DFT results

## Mg15Bi in #187, neutral vacant magnesium site (site 4 of 5), 32-atom supercell, Bi-rich conditions
mBEEF results
remark: doubtful: it includes the strain energy of another functional's geometry
E_f: 0.61 eV

## CdHg6Te7 in #1, neutral vacant mercury site (site 2 of 6), 28-atom cell, μi = μi(pure element)
r2SCAN results
remark: doubtful: it includes the strain energy of another functional's geometry
E_f: 1.32 eV

## Ag4Al3 in #160, neutral silver self-interstitial, 28-atom supercell, Al-rich conditions
r2SCAN results
E_f: 3.78 eV

## Hf3ZrCo4 in R-3m, neutral Co-on-Hf antisite (site 2 of 2), 32-atom cell, from the pure elements
r²SCAN+rVV10 results
remark: doubtful: it includes the strain energy of another functional's geometry
E_f: 1.55 eV

## PdAgO2 in #10, neutral vacant palladium site (4-fold site), 24-atom cell, μi = μi(pure element)
mBEEF results
remark: doubtful: it includes the strain energy of another functional's geometry
E_f: 2.79 eV

## MgPd4In3 in #139, neutral palladium-on-magnesium antisite defect, 32-atom cell, μi = μi(pure element)
optB86b-vdW results
remark: doubtful: it includes the strain energy of another functional's geometry
E_f: 0.92 eV

## Sc5Ru4Ga in P4/mmm, neutral Ru vacancy (site 2 of 2), 40-atom cell, from the pure elements
r²SCAN+rVV10 results
E_f: 1.33 eV

## La2RuPt3P4 in P-4m2, neutral La vacancy, 30-atom cell, from the pure elements
PBEsol results
E_f: 4.56 eV

## Sc2Co2Si in C2/m, neutral Co vacancy, 35-atom cell, from the pure elements
PBEsol results
E_f: 1.58 eV

## RhPt2Cu8 in #12, neutral vacant copper site (site 1 of 4), 33-atom cell, μi = μi(pure element)
r2SCAN results
E_f: 1.33 eV

## SnGe7Se3Te5 in Pm, neutral Ge vacancy (site 4 of 7), 32-atom cell, from the pure elements
SevenNet-l3i5 (machine-learned potential) results
E_f: 0.22 eV

## HfZrV4 in #216, neutral vacant hafnium site, 24-atom cell, μi = μi(pure element)
HSE06 results
remark: doubtful: it includes the strain energy of another functional's geometry
E_f: 1.80 eV